We ran r2SCAN+rVV10 on a single ruthenium adatom supported on monolayer HfSe2 in the 1T phase and found that its shortest interatomic distance to Se at the equilibrium adsorption site (lowest in energy) is 2.43 Å, its vertical adatom height in the most favourable adsorption site, referenced to the clean surface's outermost atom is 0.58 Å, its q_Bader at the most stable adsorption site is 0.00 e and its abs(ms) of the adatom from Hirshfeld partitioning, lowest-energy adsorption site is 1.57 Bohr magnetons.
When Ge segregated at the Σ9 (114)[1-10] symmetric tilt grain boundary in fcc Rh (one solute atom per 1.23 nm²) is calculated with RPBE (remark: only its sign in r2SCAN was checked against measurements; the fracture surfaces are metastable), the free-surface minus interface segregation energy per solute atom (Rice-Wang, negative = embrittling), with the most stable site on either fracture surface is -0.96 eV.
When an O atom (bonded to 4 In; 2.63 Å from the defect) at interstitial H (charge -1; as a hydroxyl; nearest metals Zn at 2.5 Å, In at 2.6 Å, In at 2.8 Å, In at 2.9 Å and In at 3.3 Å) in amorphous In-Ga-Zn oxide (In:Ga:Zn = 10:1:1) is calculated with LAK on r2SCAN geometries (remark: such values missed their lab check; a learned potential made the glass; it may ionize in a larger cell; metals trap two of the electrons, and in HSE06 such forms are almost never as stable as charge +1), the ¹⁷O quadrupole coupling constant (C_Q) is 2.67 MHz.
We ran r²SCAN on lithium metatantalate (LiTaO3) in R3c (LiNbO3-type structure, in biaxial tension in (0001), equal strains in the plane, free along its normal) (remark: the structure may change to another form before the highest stress; past the first instability in r2SCAN) and found that its εzz at εxx = εyy = 12.8% is -2.9 %, its εzz at εxx = εyy = 13% is -3.0 %, its εzz at εxx = εyy = 13.2% is -3.2 %, its εzz at εxx = εyy = 13.5% is -3.5 %, its εzz at εxx = εyy = 13.8% is -3.7 % and its εzz at εxx = εyy = 14% is -3.9 %.
We ran RPBE on one Nb adatom at the A step of Al(111), the step with a square microfacet (remark: the same calculation in r2SCAN+rVV10 missed its lab check on metal adatoms; the adatom is metastable, as it's lower once it enters or rearranges the surface; functionals disagree on its spin) and found that its step-foot adsorption energy, E_ads = E(slab+atom) − E(slab) − E(atom) is -4.946 eV.
When the reaction Si-O + HBr → Si-Br + H-O of one molecule with one Si-O bond in non-crystalline SiOₓ of composition x = 1.75 (Si40O70 cell) (at one 1.64 Å bond picked for a low product, with the attacked Si bonded to 4 O, and the leaving O to 2 Si at an angle of 128° to the bond) is calculated with transition-state theory on r2SCAN+rVV10 (remark: not checked against measurements; the glass is a bond-switching model; other bonds change too; may be several orders of magnitude too high; a higher saddle may lie on the way; no tunnelling or back reaction), the intrinsic rate constant at 25 °C with the molecule in place at the bond (log10 of the value in s⁻¹) is -32.5 and the decadic logarithm of the rate in s⁻¹, normalised per bond, with the dissolved molecules in equilibrium with 1 bar of gas at 25 °C is -38.3.
We ran r²SCAN on an In atom (bonded to 5 O; to 6 O without the defect; 2.41 Å from the defect) at an O vacancy holding one H (charge +1; as H on metal; the missing O was bonded to 3 In; nearest metals In at 2.0 Å, In at 2.3 Å, In at 2.4 Å, In at 3.1 Å and In at 3.2 Å) in a-InZnO (In:Zn = 2:1) (remark: not checked against measurements; a learned potential made the glass; the structure isn't a minimum in HSE06; without the cell's charged background, about 0.2 eV higher per unit of positive charge; with the core hole its sign may differ) and found that its initial-state chemical shift of the In 1s binding energy from its mean in the defect-free film is 0.35 eV and its In 1s binding energy shift in the initial-state approximation, relative to the same atom without the defect is 0.48 eV.
When an O atom (bonded to 4 In at 2.12 to 2.37 Å) in amorphous In-Ga oxide (In:Ga = 1:1) (defect-free, quenched sample 8) is calculated with r2SCAN with semicore states (remark: such values missed their lab check; a learned potential made the glass), the ¹⁷O quadrupole coupling constant (C_Q) is 2.55 MHz.
We ran PBEsol on r2SCAN+rVV10 geometries on a free-standing (111) slab of polar orthorhombic (Pca21) HfO2 with 6 cation layers (polar axis c, 1×2 cell, with 2 × (OH⁻ added on the positive face and H⁺ added on the negative face), doped with 2 Y for Hf and 1 O vacancy per 90 Å² cell, dopants in the outermost cation layer at the polarization's positive face) (remark: the same calculation in r2SCAN+rVV10 missed its lab check) and found that its segregation energy relative to the middle of the film (negative = favorable) is -1.607 eV per Y.
We ran HSE06 on r2SCAN geometries on a Ga atom (bonded to 5 O; 3.12 Å from the defect) at an O vacancy holding two H (charge 0; as two H on metals; the missing O was bonded to 2 Ga and 1 Zn; nearest metals Ga at 1.7 Å, Ga at 1.9 Å, Zn at 2.0 Å, Zn at 3.0 Å and Ga at 3.1 Å) in a-GaZnO (Ga:Zn = 2:1) (remark: such values missed their lab check; a learned potential made the glass) and found that its quadrupole interaction constant C_Q of the ⁷¹Ga nucleus is 20.6 MHz.
We ran RPBE//r2SCAN+rVV10 on HBr/SnO2(110) (rutile, 7.0 molecules nm⁻² adsorbed on the clean surface) (1.29 nm² cell) (remark: a rebuilt layer, which a real surface needn't reach; sensitive to the slab's thickness) and found that its vacuum potential energy step change from the unmodified surface, relative to the deep-slab potential is 1.01 eV.
We ran LAK on r2SCAN geometries on an O atom (bonded to 3 In and 1 Ga at 1.93 to 2.17 Å) in a-InGaO (In:Ga = 3:1) (defect-free, quenched sample 5) (remark: such values missed their lab check; a learned potential made the glass) and found that its ¹⁷O quadrupole coupling constant (C_Q) is -1.55 MHz.
We ran ωB97M-V/SMD//B3LYP-D4 on Ge–Si bond cleavage in GeH2(SiH3)-SiH3 (a cluster model of SiGe) by HF together with H3O⁺ in aqueous solution (3 further explicit waters, etchant at 1 mol/L, its parts already together, dissociative path) (remark: this method missed its lab check; no saddle was found, so a constrained structure stands in for it) and found that its electronic energy of the second transition state relative to the separated reactants (Ge-F forms and 2 H transfers) is 88.5 kJ/mol.
We ran spin-polarized r2SCAN+rVV10 on geometries relaxed without spin on (001)-oriented polar orthorhombic HfO2 (space group Pca2_1) between short-circuited titanium-terminated TiN(111) electrodes (8 cation planes thick, rock-salt TiN strained to fit the film, abrupt single-domain model, polarization counted from cubic fluorite, with 1 O added for each outermost cation at its top interface, polarized toward the top interface) (remark: not checked against measurements; includes any change in the interface's reconstruction) and found that its energy of the oxidized interface relative to the stoichiometric one (uncorrected, referenced to O2 at 0 K) is -5.57 eV per O added.
We ran HISS on a V_O–2H complex near the a-Al2O3/β-Ga2O3(-201) interface (3.3 Å into the β-Ga2O3 from interface 1) (remark: one site in one model; includes a wider rearrangement of the stack; its depth differs with its charge; not checked against measurements) and found that its binding energy of 2 H relative to free atoms (positive = bound), in charge state +2 before and after is 6.02 eV and its binding energy (positive if bound) relative to 2 free H atoms (Fermi level at mid-gap of β-Ga2O3) is 6.02 eV.
When the vacancy–B complex (Vac_Ga–B_Ga) in gallium monoarsenide (GaAs) (charge -1, spin 1, about Cs symmetry, nucleus: As with 4 Ga at 2.45 to 2.48 Å, 6.87 Å from the atom with the most spin, mean of 2 alike) is calculated with DD-PBE0 on HSE06 geometries, the arsenic-75 quadrupolar coupling constant CQ is 12.9 MHz and the integrated spin magnetization in the atom's Voronoi volume is 0.043 electrons.